Q: What does PBEsol give for the band of the C-H stretch of CH bonded to two C and Ru (the lower in wavenumber of 2 such; one mode per cell) at the reacting site after the step RuCp2 → C10H9Ru* + H* (RuCp2 dissociates at a C-H bond of a ring) on p(2×2)-O on Ir(111) at a quarter monolayer in fcc hollows (in-plane cell area of 1.0 nm²) (remark: such values missed their lab check in r2SCAN+rVV10; the product may have lower forms)?
A: The harmonic frequency is 3004 cm⁻¹.

Q: What does RPBE at r2SCAN's lattice give for a native oxygen interstitial adjacent to silicon on the yttrium site in cubic Y2O3 (charge -1, C1 symmetry, local vibrational mode: the 3rd highest of 5 found about its light atoms, mainly a stretch of O-Si) (remark: its lab check passed, but had no case like this)?
A: The harmonic vibrational frequency is 854 cm⁻¹.